First-principles data

Q: What does DFT (r2SCAN) give for SrHgSn (P63mc)?
A: The volume is 29.3 Å³/atom.

Q: What does DFT (r2SCAN) give for ZrV4W (F-43m, No. 216)?
A: The plasma frequency is 2.94 eV, the rms Fermi velocity is 1.75 ×10⁵ m/s, the resistivity times mean free path is 11.6 ×10⁻¹⁶ Ω m² and the spin polarisation of current is -6 %.

Task: estimate the DFT (r2SCAN) result for BaPdIrO6 (P312, No. 149).
Answer: bulk over shear modulus 2.74, longitudinal sound speed 4.73 km/s, transverse sound speed 2.34 km/s, mean sound speed 2.63 km/s, Debye temperature 317 K and minimum lattice thermal conductivity 0.86 W/(m K)

Q: What does DFT (r2SCAN) give for YMgAg4Al2 (R-3m, No. 166)?
A: The absorption of a small sphere in water (400 to 700 nm) is 21 μm²/μm³ and the absorption of a small sphere in water (700 to 1350 nm) is 4.3 μm²/μm³.

Q: What does r2SCAN+rVV10 give for C28H24HgN2O2S2 (P-1)?
A: The energy above hull is 176 meV/atom, the cohesive energy is 5.06 eV/atom, the density is 1.88 g/cm³ and the formation energy with spin-orbit coupling is -0.077 eV/atom.

Q: What does DFT (r2SCAN) give for NiRh4Ir (Cmc21, No. 36)?
A: The magnetic moment is 0.40 μB/atom.

Q: What does r2SCAN+U give for Cs3CeAc2O6 (C2/m, No. 12)?
A: The nearest neighbours (Ce–O) is 2.45 Å, the nearest neighbours (Ac–O) is 2.55 Å and the nearest neighbours (Cs–O) is 3.13 Å.

Task: estimate the DFT (r2SCAN) result for RbIrPoO6 (P312, No. 149).
Answer: Neel temperature 409 K, mean field temperature 827 K, Curie Weiss temperature 827 K and magnon bandwidth 321 meV